At the r²SCAN level, SnPtS2Te2 (space group Imm2) (+2% uniaxial strain along [010], other dimensions held) shows a mean density of states in a window of roughly ±0.4 eV centred on EF of 0.185 states/eV per atom, a ΔE vs. the undeformed cell of 1.892 meV atom⁻¹ and a uniaxial stress (tension positive) of 1.154 GPa.
At the TM level, CsUZrTe5 (space group #51) (+2.25% shear strain between [001] and [010]) shows a mean density of states in a window of roughly ±0.4 eV centred on EF of 0.578 states/eV per atom, an electron spin polarization in an energy window around EF of 51.42 % and a highest spin magnetic moment among all atomic sites of 2.013 Bohr magnetons.
According to AM05, CoNi2Sn8 (space group #2) has a mean density of states in a window of roughly ±0.4 eV centred on EF of 0.491 states/eV per atom.
According to HSE, Pt2NiAgCu8 (space group #10) has a mean density of states in a window of roughly ±0.4 eV centred on EF of 0.281 states/eV per atom.
According to HSE, Hf2Nb3MoN6 (space group #38) (-1% biaxial strain in the (001) plane) has a mean density of states in a window of roughly ±0.4 eV centred on EF of 0.254 states/eV per atom, a ΔE vs. the undeformed cell of 4.621 meV atom⁻¹ and an average in-plane stress (tensile positive) of -6.992 GPa.
According to rev-vdW-DF2, Ti4GeSSe9 (space group #8) (on the lattice of Sn4GeSSe9) has a mean density of states in a window of roughly ±0.4 eV centred on EF of 0.378 states/eV per atom.
At the AM05 level, Ta3Mn5Co3Zn (space group #156) shows a mean density of states in a window of roughly ±0.4 eV centred on EF of 1.159 states/eV per atom, an electron spin polarization in an energy window around EF of -2.10 % and a highest spin magnetic moment among all atomic sites of 0.477 Bohr magnetons.
At the GGA-PBEsol level, Cu5AuAg2In6Sn2 (space group Fmm2) (remark: doubtful) shows a mean density of states in a window of roughly ±0.4 eV centred on EF of 0.300 states/eV per atom.